First-principles data

Formula & Symmetry & Case & Method & Remark & Result \\
\hline
gas-phase dissociation BMe3(NCMe) → BMe2(NCMe) + CH3 & - & NCMe: acetonitrile & ωB97M-V//ωB97X-D3(BJ) & not checked against measurements & bond dissociation energy at 0 K 2.68 eV \\
Hf(NEt2)4 adsorbed on Mo(110), with half a layer of O in threefold hollows (2×1) & - & not dissociated, surface concentration 0.55E14 cm-2 & r2SCAN+rVV10 & at best metastable, as a reacted form is lower in r2SCAN+rVV10 & deformation energy of the surface 0.98 eV; deformation energy of the adsorbate 2.67 eV; interaction energy of the deformed adsorbate and surface -5.81 eV; nonlocal dispersion term of the adsorption energy -1.73 eV \\
hydroxylated α-cristobalite SiO2(101) (single silanols, 4.9 OH/nm²) & - & C atom (in a molecule with no bond to the surface; bonded to 2 H and 2 C; one of 2 alike) of intact adsorbed trimethyl(pyrrolidino)silane, coverage 0.61 × 10¹⁴ cm⁻² & r2SCAN+rVV10 & - & bond length C-H 1.09 Å; shortest bond length C-C 1.52 Å; longest bond length C-C 1.53 Å; height above the adsorbate-free surface's top heavy atom 2.7 Å \\
lutetium monosilicide & Cmcm, no. 63 & ideal stoichiometry & RPBE + transition-state theory with r2SCAN vibrations & the same calculation in r2SCAN missed its lab check on diffusion in compounds; a lower path may exist & Arrhenius activation energy at 300 °C of the net-transport (not tracer) diffusivity of whole formula units (along b) 4.56 eV; log10 of the net-transport (not tracer) diffusivity of whole formula units in cm²/s at 100 °C (along b) -60.8; log10 of the net-transport (not tracer) diffusivity of whole formula units in cm²/s at 300 °C (along b) -39.3; log10 of the net-transport (not tracer) diffusivity of whole formula units in cm²/s at 400 °C (along b) -33.4 \\
3C-SiC & F-43m & In on C's site, charge +2, 3 unpaired electrons, no free-carrier scattering, 1e20 defects/cm³ & HSE06 (partly with r2SCAN force constants) + T-matrix and Boltzmann transport & the same calculation in r2SCAN missed its lab check on dopants that give free carriers; leaves out scattering by the defect's spin or reorientation; may not be converged in the phonon mesh; from a small supercell, whose images affect the defect strongly & lattice thermal conductivity at 300 K (with only the defect's mass change) 201 W/(m K) \\
InGaZnO4 & P2/m & Li on Zn's site next to a vacancy of O, Ga and Zn ordered in rows, charge 0, spin 1/2, on the O site with 3 In and 1 Zn at a mean 2.12 Å, about Cs symmetry, nucleus: In with 5 O at 2.13 to 2.21 Å, 3.38 Å from the atom with the most spin, mean of 2 alike & HSE06 hybrid DFT & this charge is never the stable one & quadrupole coupling eQVzz/h of ¹¹⁵In 220 MHz; field-gradient asymmetry η 0.71; net spin on the atom (in its Voronoi cell) 0.143 electrons; net s spin on the atom (in its PAW sphere) 0.035 electrons; net p spin on the atom (in its PAW sphere) 0.019 electrons; net d spin on the atom (in its PAW sphere) 0.007 electrons \\
Si4O5N2 in the amorphous state & - & reaction Si-O + NH3 → Si-NH2 + H-O of one molecule with one Si-O bond, arithmetic mean across 3 typical bonds & r2SCAN+rVV10 & this method missed its lab check on reaction energies; a learned potential made the glass; at some sites the attacked bond doesn't fully break & reaction energy (from the free gas and the empty glass, negative if favourable) 1.56 eV \\
Ti at the Σ7 (21-30)[0001] STGB in hcp Ru & - & taking the place of ruthenium atoms, 1.64 solute atoms per square nanometre & PBEsol + Landauer transport & the same calculation in r2SCAN missed its lab check on pure metals' clean boundaries; may not be converged & specific resistance added to the clean boundary's 0.083 fΩ m²; specific resistance 0.662 fΩ m²; mean electron reflection probability 49.1 %; Landauer conductance per area 0.7422 ×10¹⁵ S/m² \\
Si3N4 (amorphous, 4.3 NH2 + 4.3 NH per nm²) & - & surface N atom (bonded to 2 H and Si, and to Mo of the adsorbate; donating 2 H bonds to N; 0.7 Å below the adsorbate-free surface's top heavy atom) beside intact adsorbed Mo(NMe2)4, coverage 0.86 × 10¹⁴ cm⁻² & r2SCAN on r2SCAN+rVV10 geometries & one small patch, and a learned potential made the glass; the surface is metastable, as it has a lower form; partly dissociated, with a bond stretched by over 18%; a bond of the surface opens & Bader charge of N (ground state) -1.69 e; Bader charge of N (with the core hole, counting its charge) -1.55 e \\
gas-phase dissociative ionization e⁻ + ZnCl2(PMe3) → ZnCl(PMe3)⁺ + Cl + 2 e⁻ & - & - & r2SCAN-D4//ωB97X-D3(BJ) & not checked against measurements & thermochemical threshold energy at 0 K 9.98 eV \\
aqueous conversion of [In(C2H4NO2)(H2O)4]²⁺ (octahedral, singlet, ligand bound by 1 O on N and 1 carbonyl O, protonated at amide N) to [In(C2H4NO2)(H2O)5]²⁺ (pentagonal bipyramidal, singlet, ligand bound by 1 O on N and 1 carbonyl O, protonated at amide N) & - & balanced by liquid water; ligand, in any protonation state: acetohydroxamate & LC-ωPBE-D3(BJ)/SMD//B3LYP-D4 with no outer waters & not checked against measurements & standard Gibbs energy change at 25 °C 16.0 kJ/mol \\
reaction Ir(C2H4)2Cp(g) + 5/2 CH3CH2OH(g) → Ir(s) + 5/2 CH3CHO(g) + 9/2 C2H4(g) & - & - & optB88-vdW//rev-vdW-DF2 & this method missed its lab check, putting depositions too far uphill & electronic reaction energy 1.77 eV; reaction free energy with each gas at 1 bar (200 °C) -1.47 eV; reaction free energy with each gas at 1 bar (300 °C) -2.06 eV; reaction free energy with each gas at 1 bar (400 °C) -2.64 eV \\
hydroxylated β-Ga2O3(010), with 5.8 terminal OH and 5.8 bridging OH per nm² & - & etch step *Ga + *OH + HF(g) → *Ga-F + H2O(g) (HF turning OH into H2O), 1.37 nm² cell & r2SCAN+rVV10 & - & highest occupied level of the slab (before the step, relative to vacuum) -6.92 eV; lowest unoccupied level of the slab (before the step, relative to vacuum) -3.52 eV; change in the cell's outward dipole (at the transition state, from the surface before the step) -0.19 e Å \\
gas-phase reaction e + Ni(NH2) → NH2⁺ + Ni + 2e & - & - & CCSD(T)//ωB97X-D3(BJ) & not checked against measurements; spin-contaminated & thermochemical threshold energy at 0 K 14.01 eV \\
gas-phase dissociative ionization e⁻ + CHCl=CHCl → CHClCH⁺ (rearranged) + Cl + 2 e⁻ & - & parent molecule: (Z)-1,2-dichloroethylene & r2SCAN-D4//ωB97X-D3(BJ) & - & thermochemical threshold energy at 0 K 11.92 eV \\
amorphous indium zinc oxide with an atomic In:Zn ratio of 1:2 & - & Zn atom (neighbours O at 1.89, 1.93 and 2.03 Å; H at 1.66 Å; nearest metal Zn at 2.90 Å; 1.66 Å from the defect) at interstitial H (charge 0; as H on metal; nearest metals Zn at 1.7 Å, Zn at 1.8 Å, Zn at 2.5 Å, Zn at 3.1 Å and In at 3.3 Å) & HSE06 on r2SCAN geometries & a learned potential made the glass; the structure isn't a minimum in HSE06; this form is never the stable one in HSE06 & net s spin on the atom (in its PAW sphere) -0.001 electrons; net p spin on the atom (in its PAW sphere) 0.028 electrons; net d spin on the atom (in its PAW sphere) 0.036 electrons \\
six-coordinated surface site of ScF3(100) & - & reaction Sc* + 3 F* + 3 Hacac(g) → Sc vacancy + Sc(acac)3(g) + 3 HF(g) at a top Sc atom (originally bonded to 6 F), simulation cell with a 1.62 nm² cross-section parallel to the surface & ωB97M-V//r2SCAN+rVV10 & r2SCAN+rVV10 missed its lab check on which materials etch; includes a rearrangement of the surface; the vacancy's form may be peculiar to r2SCAN+rVV10 & overall reaction energy per atom removed 3.08 eV \\
nickel monoaluminide & Pm-3m, no. 221 & point defect Cl_i, 1 bar Cl2 atmosphere, in the absence of compound formation & r2SCAN meta-GGA & not checked against measurements; the small cell strains the interstitial, raising its energy & log10 of the solubility in Cl atoms per host atom (100 °C) -82.4; log10 of the solubility in Cl atoms per host atom (400 °C) -47.5; log10 of the solubility in Cl atoms per host atom (800 °C) -31.3 \\
gaseous GeMe2(NMe2) & - & name: (dimethylamido)dimethylgermanium & PBE0-D3(BJ)//ωB97X-D3(BJ) & not checked against measurements & vertical ionization energy 6.61 eV; adiabatic ionization energy 5.70 eV; vertical electron affinity 0.49 eV; adiabatic electron affinity 1.18 eV; anion vertical detachment energy 1.98 eV \\
reaction Ta((CH3)3CN)(N(CH3)2)(NH2)* → Ta((CH3)3CN)(NH2)* + N(CH3)2* on N-terminated ε-TaN(10-11) & - & - & r2SCAN+rVV10//rev-vdW-DF2 & this method puts whole depositions too far uphill & reaction energy (each species adsorbed separately) -0.01 eV \\
removal of one hydrogen atom from an isolated WHF3 molecule to leave WF3 & - & - & PBE0-D3(BJ)//ωB97X-D3(BJ) & not checked against measurements; a ground state's spin is unsure & bond dissociation energy at 0 K 2.75 eV \\
In-doped anatase TiO2 with 2 In on the Ti sublattice and 2 Li at interstitial sites per 8 f.u. & - & minimum-energy configuration among those examined, symmetry P1, at zero applied stress, ideal anatase axes ordered a ≤ b & DFT-LDA & the same calculation in r2SCAN+rVV10 missed its lab check & soft-mode frequency along a 230 cm-1; soft-mode frequency along b 321 cm-1; soft-mode frequency along c 314 cm-1; soft-mode share of the ionic permittivity along a 0.21; soft-mode share of the ionic permittivity along b 0.09; soft-mode share of the ionic permittivity along c 0.16 \\
ordered InAs0.25P0.75 & P-43m, no. 215 & point defect Zn_i, chemically ordered alloy & r2SCAN+rVV10 & - & Bader charge of the Zn atom (defect charge +2) 0.70 e; Bader charge of the Zn atom (defect charge +1) 0.47 e \\
isolated slab with 5 metal-atom layers built from bulk Fm-3m HfO2 in the (111) orientation & - & clean slab with symmetry constraints & r2SCAN+rVV10 & not checked against measurements; keeps its phase only while its symmetry is held & effective coordination number in cation layer 1 (counted from the surface, mean of both faces) 7.0; effective coordination number in cation layer 2 (counted from the surface, mean of both faces) 8.0; effective coordination number in cation layer 3 (counted from the surface, mean of both faces) 8.0 \\